Crystal  Space group  Method  Energy relative to the composition-weighted average of CdSe and MgSe in their F-43m forms [meV atom⁻¹]
MgCdSe2  P-4m2  RPA@r2SCAN  5.593